Computed values

According to DFT-LDA, wurtzite AlN with Mg on 8.33% of the cation sites and Zr on 8.33% of the cation sites (stress-free, one quasi-random Al40Mg4Zr4N48 cell, uniform polarization reversal through the layered hexagonal structure) (remark: the same calculation in r2SCAN+rVV10 missed its lab check; real films switch at far lower fields) has an intrinsic Ec from the steepest slope of the path (forward) of 18.3 MV/cm and an intrinsic coercive field from the maximum slope of the switching path, backward of 17.4 MV/cm.
According to rev-vdW-DF2, surface scission of the Al–CH3CH(CH2)CH3 bond, Al(CH3CH(CH2)CH3)* → Al* + CH3CH(CH2)CH3*, on NiAl(110) with mixed Al/Ni termination (remark: this method puts whole depositions too far uphill) has a reaction energy relative to isolated adsorbed species, without coadsorbate interactions of 1.25 eV.
According to GGA-PBEsol, the band of the C-C stretch of CH3 bonded to C (mixed with the wag of CH2 bonded to C and Si; one mode per cell) at the reacting site after the step O-H* + Si(nPr)(OMe)3 → O-Si(nPr)(OMe)2* + MeOH on amorphous SiO2 surface model (OH coverage = 4.1 nm⁻²) (cell area 1.5 nm²) (remark: not checked against measurements; one small patch, and a learned potential made the glass; the product may have lower forms; rough, from few k-points) has a per-cell infrared absorption intensity summed over x and y in the surface plane of 6.6 km/mol.
According to rev-vdW-DF2, a cluster of 4 Co atoms on graphene (putative global minimum, unreacted with the surface) (remark: the same calculation in r2SCAN+rVV10 missed its lab check) has an Eb/n relative to isolated adatoms (positive = attractive) of 1.47 eV, an energy to remove one atom from the cluster as an isolated adatom of 2.16 eV, an E_form per atom (vs. bulk metal) of 2.54 eV, a binding energy per atom relative to free atoms (positive = bound) of 2.63 eV and a fragmentation energy into adsorbed clusters of 2 and 2 atoms of 2.35 eV.
At the LAK with a full core hole on r2SCAN geometries level, an O atom (of a hydroxyl; neighbours Zn at 2.14 Å (which has 5 O), In at 2.15 Å (6 O), In at 2.57 Å (6 O); H at 0.979 Å; 0.98 Å from the defect) at interstitial H (charge +1; as a hydroxyl; nearest metals Zn at 2.4 Å, In at 2.5 Å, In at 2.7 Å, Ga at 3.0 Å and In at 3.0 Å) in amorphous In-Ga-Zn oxide (In:Ga:Zn = 3:1:2) (1 eV broadening, energy scale calibrated to ZnO's measured peak) (remark: such values missed their lab check; a learned potential made the glass) shows an oxygen K-edge XAS onset (0.25 Mb cross-section threshold) of 533.04 eV, a centroid energy of the O K-edge absorption spectrum between 528 and 548 eV of 539.05 eV, an oxygen K-edge absorption peak energy (1st of 3 peaks) of 535.3 eV, an O K-edge photoabsorption peak location (no. 2 of 3) of 539.0 eV and a position of the 3rd of 3 oxygen K-edge X-ray absorption peaks of 547.2 eV.
At the CCSD(T)//ωB97X-D3(BJ) level, the gas-phase ion-pair formation e⁻ + 1,3-C4F6 → CF2CFCCF2⁺ + F⁻ + e⁻ (parent molecule: hexafluoro-1,3-butadiene) (remark: not checked against measurements) shows a reaction threshold energy from thermochemistry at 0 K of 9.70 eV.
According to r²SCAN, an O atom (bonded to 3 In and 1 Zn; 2.46 Å from the defect) at an O vacancy holding two H (charge +2; as one H on metal and a hydroxyl; the missing O was bonded to 3 In and 1 Ga; nearest metals In at 2.2 Å, In at 2.2 Å, In at 2.3 Å, Ga at 2.4 Å and In at 3.1 Å) in amorphous In-Ga-Zn-O (In:Ga:Zn = 4:1:1) (remark: such values missed their lab check; a learned potential made the glass) has a C_Q(¹⁷O) of 3.46 MHz and an EFG asymmetry parameter η of 0.45.
At the HSE06 on r2SCAN geometries level, an In atom (neighbours O at 2.10, 2.12, 2.13 and 2.15 Å; nearest metal Ga at 3.08 Å; 2.22 Å from the defect) at an O vacancy holding one H (charge 0; as H on metal; the missing O was bonded to 2 In and 1 Ga; nearest metals In at 1.9 Å, Ga at 2.0 Å, In at 2.2 Å, Zn at 3.9 Å and Zn at 3.9 Å) in amorphous InGaZnO4 of low density (5.53 g/cm³) (remark: not checked against measurements; a learned potential made the glass; this method's Ga and In couplings were 30 to 70% too small in two measured radicals; the isotropic part lacks core polarization; this form is never the stable one in HSE06) shows an A_iso(¹¹⁵In) of 1838 MHz, a ¹¹⁵In hyperfine coupling tensor principal component (smallest in magnitude) of 1772 MHz, a principal hyperfine parameter Aii of ¹¹⁵In (second largest in magnitude) of 1777 MHz and an A_max(¹¹⁵In) (hyperfine principal value of largest magnitude) of 1965 MHz.
At the DD-PBE0 level, interstitial O in amorphous In-Ga-Zn oxide (In:Ga:Zn = 1:2:1) (at a site where it rests at charge 0 as a peroxide ion, with O bonded to In at 2.14 Å, In at 2.20 Å, and O bonded to Zn at 2.01 Å, Zn at 2.21 Å, In at 2.25 Å) (remark: a learned potential made the glass; not checked against measurements, and a related check on crystals missed; one site in one model) shows a transition level (0/−2) below Ec of 1.26 eV and a transition level (0/−2) above Ev of 2.58 eV.
At the r2SCAN with HSE06 band edges level, interstitial Mg in rutile SnO2 (space group P42/mnm) (remark: a further charge may be stable; a lower state may be missing) shows a maximum stable charge state of 2 e and a lowest stable charge state q of 0.00 e.
According to HSE06 on r2SCAN+rVV10 geometries, GaN (wurtzite), Y content 16.7% of cation sites ((0001) film, +3% biaxial strain, Ga40Y8N48 SQS cell, homogeneous polarization switching via the h-BN-like structure) (remark: not checked against measurements) has a polarization reversal barrier of 328.5 meV per formula unit.
According to harmonic transition-state theory on RPBE//rev-vdW-DF2, the reaction H2* → 2 H* on Rh(111) precovered with 1.3 (Cp) per nm² (1.57 nm² cell) has a log10 kb (s⁻¹ per site, unit coverages) at 300 °C of 8.3 and a decadic logarithm of the reactive sticking coefficient at 300 °C in the absence of blocking by the layer of -0.5.
According to rev-vdW-DF2, an adatom of H on free-standing monolayer SnSe (puckered) (remark: not checked against measurements) has a binding energy of the free neutral atom to the sheet (positive if bound) of 1.27 eV.
At the rev-vdW-DF2//r2SCAN+rVV10 level, the reaction F* + BuSH → SBu* + HF (BuSH = butanethiol) on a-HfO2 (F coverage: 6.7 nm⁻²) (1.19 nm² supercell) (remark: r2SCAN+rVV10 missed its lab check on barriers; one patch of a glass that a learned potential made; the slab has a lower form) shows a TS energy relative to separated reactants of 0.29 eV.
At the r²SCAN level, missing O atom with S added, near the boundary of amorphous SiO2 on amorphous InGaZnO4 (model 2) (at a depth of 1.3 Å in amorphous InGaZnO4 from interface 2) (remark: one site in one model; the glass itself may hold the carrier; includes a wider rearrangement of the stack; an unsure charge correction; its depth differs with its charge; the same calculation in HSE06 missed its lab check) shows a trap energy ET − EV for the +4/+2 transition, with respect to the a-InGaZnO4 valence band of 0.92 eV.
According to scalar-relativistic MP2, a single gas-phase pair of neutral Ne and Ti atoms (lowest electronic state found, relative to the separated-atom limit) (remark: not checked against measurements) has a potential energy of interaction with the atoms 2.6 Å apart of 0.278 eV and a potential energy of interaction with the atoms 2.8 Å apart of 0.185 eV.
At the r²SCAN level, interstitial H in amorphous In-Ga-Zn oxide (In:Ga:Zn = 1:1:2) (charge 0, with H bonded to Zn at 1.72 Å, In at 1.85 Å, and 2.42 Å from the nearest O) (remark: a learned potential made the glass) shows a net atomic charge of H from Bader analysis of -0.36 e.
At the r²SCAN level, interstitial H in amorphous In-Ga oxide (In:Ga = 2:1) (charge -1, as a hydroxyl whose O is bonded to In at 2.12 Å, In at 2.14 Å, with the next O 1.66 Å from H) (remark: a learned potential made the glass; this method's wavenumbers just missed their lab check) shows a harmonic ν(O-H) of 3032 cm^-1, a d(O–H) of 1.000 angstrom and a net atomic charge of H from Bader analysis of 0.63 e.
At the HSE06//r2SCAN+rVV10 level, the reaction 1/2 O2(g) → O(surface) on hydrogen-terminated (100) surface of Si0.5Ge0.5 in the 2×1 reconstruction, each dimer atom singly capped, following adsorption of 19.6 oxygen atoms per square nanometer (1.23 nm² surface cell) (remark: r2SCAN+rVV10 missed its lab check on metals; a rebuilt layer, which a real surface needn't reach; one random arrangement of the alloy) shows a ΔEr averaged over coverage from 0 to this value of -3.58 eV and a ΔEr averaged over the coverage interval starting at 13.1 nm⁻² and ending at this coverage of -3.35 eV.
At the r2SCAN+rVV10 level, the reaction Si(nPr)(OMe)3 → C6H15O3Si* + H* (by C-H scission; Si(nPr)(OMe)3 = trimethoxy(propyl)silane) on bare W(110) (1.13 nm² cell) (remark: not checked against measurements; other bonds change too) shows a reaction energy with the products still adsorbed and the surface annealed, referenced to the separated reactants of -3.48 eV.
At the LC-ωPBE-D3(BJ)/SMD//B3LYP-D4 level, aqueous Ge-Si oxidation by CH3CO3H (SiGe cluster model: Ge(SiH3)(OH)2-SiH3) (explicit solvation by 3 extra waters, 1 molar etchant, oxidation in more than one elementary step) (remark: this method missed its lab check) shows a relative free energy of the product complex (PC) at 25 °C, with the sum of the isolated reactants set to zero of -439.5 kJ mol⁻¹.
At the HSE level, diffusion of interstitial phosphorus in zinc-blende aluminum arsenide (space group F-43m) (path: the lowest for long-range travel, charge -1) (remark: not checked against measurements) shows a lowest principal component of the activation elastic dipole tensor, transition state minus the orientation average of the ground state (positive if the crystal expands) of -6.6 eV, a ΔP2 (ΔP1 ≤ ΔP2 ≤ ΔP3), principal values of the saddle-point elastic dipole minus the orientation-averaged ground-state dipole, positive = expansive of -1.3 eV and a highest principal value of the activation elastic dipole tensor (saddle point minus orientation-averaged ground state, positive for expansion) of 9.0 eV.
According to ωB97X-D3(BJ), the product complex for the gas-phase protonolysis reaction ZrF4 + HCl → ZrClF3 + HF (spin multiplicity 1) has a r_H–F (bond formed during the reaction) of 0.95 angstrom and a bond order (Mayer) of the H–F bond formed on going from reactants to products of 0.89.
According to r²SCAN, monoclinic (P21/c) HfO2 with Eu on 6.25% of the cation sites and compensating vacancies on 1.56% of the O sites (stress-free, one quasi-random Hf30Eu2O63 cell) (remark: not checked against measurements) has an average high-frequency dielectric constant ε∞ of 4.49.